{"formula": "SiC", "sg": "P6₃mc", "case": "B_i at the 90° Si-core Shockley partial in the basal plane, 4H polytype, Burgers vector 1/3⟨1-100⟩, line along ⟨11-20⟩, glide plane (0001), core structure: glide set, with the single-period reconstruction, one defect per 12.3 Å of line", "xc": "dielectric-dependent r2SCAN hybrid on r2SCAN geometries", "remark": "the same calculation in r2SCAN missed its lab check in Si", "binding energy to the dislocation (positive if they attract, charge +1) [eV]": 3.16}